r2SCAN+rVV10 run on La6SbAs3S2 (space group C2/m) finished: calculated band gap with spin-orbit coupling = 0.00 eV
r2SCAN run on Bi12SbO20 (space group I23) finished: energy of formation = -1.3 eV/atom
r2SCAN run on PdAgZn4 (space group C2/m) finished: plasma frequency = 7.87 eV, rms Fermi velocity = 12.1 ×10⁵ m/s, resistivity times mean free path = 9.80 ×10⁻¹⁶ Ω m², lowest plasma frequency = 6.99 eV, highest plasma frequency = 8.36 eV, resistivity times mean free path along best axis = 8.74 ×10⁻¹⁶ Ω m²
r2SCAN run on Yb2Pd3Ga9 (space group C2/c) finished: mean Bader charge (Yb) = 1.34 e, mean Bader charge (Pd) = -0.94 e, mean Bader charge (Ga) = 0.02 e
r2SCAN+rVV10 run on KGdGeS4 (space group P21) finished: gap slope with pressure = -47.8 meV/GPa, calculated gap slope with log volume = 1.31 eV, calculated least direct gap slope with log volume = 0.39 eV, log moment slope with log volume = 0.00, hydrostatic bulk modulus = 27.5 GPa
r2SCAN+U run on Sr8Mn3RuO16 (space group I4/mmm) finished: elastic constant (C11) = 242 GPa, elastic constant (C12) = 79.1 GPa, elastic constant (C13) = 76.4 GPa, elastic constant (C33) = 250 GPa, elastic constant (C44) = 68.4 GPa, elastic constant (C66) = 79.6 GPa
r2SCAN+rVV10 run on Rb3TmY2Se6 (space group C2/m) finished: hole mass (along a) = 0.53 m_e, hole mass (along b) = 0.53 m_e, hole mass (normal to the ab plane) = 3.6 m_e
r2SCAN+U+rVV10 run on MnScCl6 (space group C2) finished: electrons per atom (filled shells, Mn 3d) = 5.1, band centre from the valence band top (filled shells, Mn 3d) = -3.98 eV, electrons per atom (filled shells, Sc 3d) = 1.5, electrons per atom (filled shells, Cl 3p) = 5.4, band centre from the valence band top (filled shells, Cl 3p) = -2.37 eV
r2SCAN+rVV10 run on La6Si2Te3S (space group C2/m) finished: states at the Fermi level per eV per atom of its element (La 5d) = 0.59, states at the Fermi level per eV per atom of its element (La 4f) = 0.076, states at the Fermi level per eV per atom of its element (Si 3p) = 0.13, states at the Fermi level per eV per atom of its element (Te 5s) = 0.002, states at the Fermi level per eV per atom of its element (Te 5p) = 0.070, states at the Fermi level per eV per atom of its element (S 3p) = 0.035
r2SCAN run on Ta4Cr3Fe (space group Pmmm) finished: calculated band gap with spin-orbit coupling = 0.00 eV
r2SCAN+U+rVV10 run on MgNi3F8 (space group R-3m) finished: bulk modulus = 57 GPa
r2SCAN run on YSc2Cu4Si4 (space group Immm) finished: electrons per atom (filled shells, Y 4d) = 2.4, band centre from the Fermi level (filled shells, Y 4d) = -2.70 eV, electrons per atom (filled shells, Sc 3d) = 2.0, band centre from the Fermi level (filled shells, Sc 3d) = -2.33 eV, electrons per atom (filled shells, Cu 3d) = 9.7, band centre from the Fermi level (filled shells, Cu 3d) = -3.71 eV
r2SCAN run on NaBaAsO4 (space group P3m1) finished: r2SCAN gap without the coupling = 4.52 eV
r2SCAN+rVV10 run on La4GeSb2Te (space group P2/m) finished: permittivity at 633 nm (ε1) = 7.2, permittivity at 633 nm (ε2) = 8.8
r2SCAN run on LaMgPt2Ga (space group I-4m2) finished: permittivity at 633 nm (ε1) = -6.3, permittivity at 633 nm (ε2) = 11
r2SCAN+rVV10 shifted to the HSE06 gap run on CoHf6Br15 (space group Im-3m) finished: refractive index at long wavelengths = 2.40, electronic permittivity = 5.77, refractive index at 589 nm = 2.84, onset of direct absorption at 1 per μm = 1.94 eV, calculated onset above band gap = 0.00 eV, onset of direct absorption at 10 per μm = 2.26 eV
r2SCAN run on HfTa2Ru3 (space group P4/mmm) finished: mean interband ε2 from 800 to 2500 nm = 29
r2SCAN run on Cu6Au (space group R-3m) finished: volume = 12 Å³/atom
r2SCAN run on Ni2RhIr (space group Cm) finished: elastic constant (C44) = 153 GPa, elastic constant (C55) = 105 GPa, elastic constant (C66) = 111 GPa, elastic constant (C15) = 16.8 GPa, elastic constant (C25) = 16.4 GPa, elastic constant (C35) = -54.6 GPa
r2SCAN run on Sr3Zn9In2 (space group Immm) finished: interband ε2 (3 eV) = 9.4, interband ε2 (5 eV) = 3.9
r2SCAN run on SrSc2(SeO3)4 (space group P-1) finished: field gradient Vzz (Sr) = -5.98 ×10²¹ V/m², field gradient's asymmetry (Sr) = 0.89, quadrupole coupling size (Sr) = 44.1 MHz, highest NQR line (Sr) = 6.86 MHz
r2SCAN run on WMnNi6 (space group P4/mmm) finished: shear modulus = 108 GPa, Young's modulus = 279 GPa, Poisson ratio = 0.29, density = 10.7 g/cm³, hydrostatic bulk modulus = 220 GPa, universal anisotropy index = 0.59
r2SCAN+rVV10 run on C18H14Br4N2O6 (space group P-1) finished: nearest neighbours (H–O) = 0.97 Å, nearest neighbours (H–N) = 1.07 Å, nearest neighbours (C–H) = 1.08 Å, nearest neighbours (C–O) = 1.25 Å, nearest neighbours (C–C) = 1.38 Å, nearest neighbours (C–Br) = 1.89 Å
r2SCAN run on Cr4Al8Si3 (space group P-1) finished: mean Bader charge (Cr) = -0.90 e, mean Bader charge (Al) = 0.78 e, mean Bader charge (Si) = -0.88 e
r2SCAN run on perovskite-type HoRh3B finished: elastic constant (C11) = 374 GPa, elastic constant (C12) = 111 GPa, elastic constant (C44) = 77.2 GPa
r2SCAN run on NiSbP (space group P213) finished: reflectance (450 nm) = 61 %, reflectance (550 nm) = 61 %, reflectance (633 nm) = 62 %, reflectance (650 nm) = 61 %
HSE06 run on MnGe13Si17P (space group Pm) finished: calculated band gap = 0.4 eV
r2SCAN run on K2NaV5O14·5H2O (space group P-1) finished: energy of formation = -1.9 eV/atom
r2SCAN run on LaAg2F11 (space group Ibam) finished: field gradient Vzz (Ag) = -33.3 ×10²¹ V/m², field gradient's asymmetry (Ag) = 0.05, field gradient Vzz (La) = 5.72 ×10²¹ V/m², field gradient's asymmetry (La) = 0.68, quadrupole coupling size (La) = 28.5 MHz, highest NQR line (La) = 5.81 MHz
r2SCAN+U run on SrV4O9 (space group P4/n) finished: electrons per atom (filled shells, V 3d) = 3.0, band centre from the valence band top (filled shells, V 3d) = -3.37 eV, electrons per atom (filled shells, O 2p) = 4.9, band centre from the valence band top (filled shells, O 2p) = -3.89 eV
r2SCAN run on Sc2IrSi (space group P21/m) finished: plasma frequency = 3.23 eV, rms Fermi velocity = 3.99 ×10⁵ m/s, resistivity times mean free path = 20.0 ×10⁻¹⁶ Ω m², lowest plasma frequency = 2.01 eV, highest plasma frequency = 4.28 eV, resistivity times mean free path along best axis = 12.4 ×10⁻¹⁶ Ω m²
HSE06 run on AgSe (space group P-1) finished: calculated band gap = 0.6 eV